Simulation summary

PdZn3 (space group I4/mmm), (100) surface, 7.4 Å film by r2SCAN+SOC → DOS within ~0.2 eV of EF 0.275 states/eV per atom
MgPd6Ga8 (space group R-3), (0001) surface, 10.3 Å film by r2SCAN meta-GGA (remark: doubtful) → DOS within ~0.2 eV of EF 0.293 states/eV per atom
Ti5ZnSb2 (space group I4/mcm), (100) surface, 10.4 Å film by DFT-LDA → DOS within ~0.2 eV of EF 1.200 states/eV per atom
Hf₄VN₄ (space group No. 87) by r2SCAN+SOC → DOS within ~0.2 eV of EF 0.345 states/eV per atom
Ti₂VGe₂ (space group No. 127) by HSE06 hybrid DFT → DOS within ~0.2 eV of EF 0.388 states/eV per atom
Fe (space group No. 225), (1 1 1) surface plane, 7.9 Å film by r2SCAN meta-GGA → DOS within ~0.2 eV of EF 0.991 states/eV per atom, spin polarisation near the Fermi level -68.45 %
MgAg₄Al₂ (space group No. 166) by WC → DOS within ~0.2 eV of EF 0.280 states/eV per atom
Ti₄SnBiN₂ (space group No. 187), (112̄0) surface plane, 8.0 Å film by DFT (PBEsol) → DOS within ~0.2 eV of EF 0.643 states/eV per atom
NiSe (space group No. 176), (0001) surface plane, 7.5 Å film by GAM → DOS within ~0.2 eV of EF 0.837 states/eV per atom
Hf₂PdP₂ (space group No. 194), (112̄0) surface plane, 7.8 Å film by r2SCAN+SOC → DOS within ~0.2 eV of EF 0.348 states/eV per atom
TaWN₂ (space group No. 36) by DFT (PBEsol) → DOS within ~0.2 eV of EF 0.417 states/eV per atom
HfZr₂TiN₄ (space group No. 187), (112̄0) surface plane, 6.2 Å film by EV93 → DOS within ~0.2 eV of EF 0.505 states/eV per atom
CePtSi (space group No. 109), (1 0 0) surface plane, 6.1 Å film by HSE06 hybrid DFT → DOS within ~0.2 eV of EF 0.675 states/eV per atom
LiO₃ (space group No. 44), (0 1 0) surface plane, 12.4 Å film by HSE06 hybrid DFT → DOS within ~0.2 eV of EF 0.136 states/eV per atom
GaAlAsSb (space group No. 8) by MS1 → DOS within ~0.2 eV of EF 0.346 states/eV per atom, ⟨vF⟩ 9.654 10⁵ m/s
TiMo3Ga2C2 (space group P3m1), (11-20) surface, 6.1 Å film by r2SCAN+D3(BJ)-ATM → DOS within ~0.2 eV of EF 0.709 states/eV per atom
Pd8AuSn6 (space group R-3), (10-11) surface, 12.4 Å film by BEEF-vdW → DOS within ~0.2 eV of EF 0.438 states/eV per atom
Cr₄Al (space group No. 87) by PBEsol+SOC → DOS within ~0.2 eV of EF 0.641 states/eV per atom
Au₂CuIn (space group No. 139), (1 0 0) surface plane, 8.3 Å film by DFT-LDA → DOS within ~0.2 eV of EF 0.311 states/eV per atom
SnTaVS₆ (space group No. 8) by rev-vdW-DF2 → DOS within ~0.2 eV of EF 0.418 states/eV per atom, spin polarisation near the Fermi level 30.80 %, largest on-site spin moment 0.859 μB
CoCuAl₃ (space group No. 160), (112̄0) surface plane, 4.1 Å film by HSE06 hybrid DFT → DOS within ~0.2 eV of EF 0.244 states/eV per atom, spin polarisation near the Fermi level 2.87 %, largest on-site spin moment 2.005 μB
HfN (space group No. 194), (101̄0) surface plane, 5.4 Å film by DFT (PBEsol) (remark: doubtful: the average over energy may be far from the value at the Fermi level itself, and can even change the other way) → DOS within ~0.2 eV of EF 0.490 states/eV per atom
YTi2Co3 (space group P4/mmm), (110) surface, 4.2 Å film by BEEF-vdW → DOS within ~0.2 eV of EF 0.994 states/eV per atom
Rh4InSe8 (space group F-43m), (001) surface, 10.5 Å film by DFT-LDA → DOS within ~0.2 eV of EF 0.519 states/eV per atom